formula & space group & method & 450 nm reflectance [%] & 550 nm reflectance [%] & 633 nm reflectance [%] & 650 nm reflectance [%] \\
\hline
SrRh$_{2}$Ga & R$\bar{3}$m & r²SCAN & 53 & 60 & 62 & 61 \\
BaAg$_{3}$Ga$_{2}$ & C2/m & r²SCAN & 52 & 65 & 72 & 72 \\